Crystal; System; Theory; Remark; Result
amorphous SiO₂ surface at a coverage of 4.1 OH per nm²; "Ti atom (in I2Ti; bonded to 2 I, and to 2 O of the surface) of the adsorbed product of the step O-H* + O-TiI3* → (O)2TiI2* + HI (earlier: TiI4 binds at O-H and loses I as HI), adsorbed at a surface density of 0.69 × 10¹⁴ per cm²"; r²SCAN+rVV10; "one small patch, and a learned potential made the glass; the surface is metastable, as it has a lower form; the product may have lower forms"; "min. Ti-I bond distance 2.56 Å; maximum Ti–I bond length 2.58 Å; shortest adsorbate–surface Ti–O distance 1.77 Å; longest adsorbate–surface Ti–O bond 1.79 Å; Δz above the uppermost heavy atom of the adsorbate-free surface 0.2 Å"
clean CoSi₂(111) with the surface stacking sequence Si/Co/Si; Ti atom (bonded to 4 I, and to Co and 3 Si of the surface) of intact adsorbed TiI4, adsorbed at a surface density of 0.91 × 10¹⁴ per cm²; r²SCAN+rVV10; "partly dissociated, with a bond stretched by over 18%; at best metastable, as a reacted form is lower"; "min. Ti-I bond distance 2.60 Å; maximum Ti–I bond length 3.11 Å; adsorbate–surface Ti–Co bond length 2.39 Å; shortest adsorbate–surface Ti–Si distance 2.81 Å; longest adsorbate–surface Ti–Si bond 3.05 Å; Δz above the uppermost heavy atom of the adsorbate-free surface 1.9 Å"
Ir(111) surface with a 1/4 ML (2×2) oxygen overlayer in fcc hollow sites; "Ti atom (in I3Ti; bonded to 3 I, and to O and 2 Ir of the surface) of reacted TiI4 (split into I3Ti (on Ir and O) and I (on Ir)), adsorbed at a surface density of 0.98 × 10¹⁴ per cm²"; r²SCAN+rVV10; other products may be lower; "min. Ti-I bond distance 2.65 Å; maximum Ti–I bond length 2.92 Å; adsorbate–surface Ti–O bond length 1.71 Å; shortest adsorbate–surface Ti–Ir distance 2.64 Å; longest adsorbate–surface Ti–Ir bond 3.37 Å; Δz above the uppermost heavy atom of the adsorbate-free surface 1.3 Å"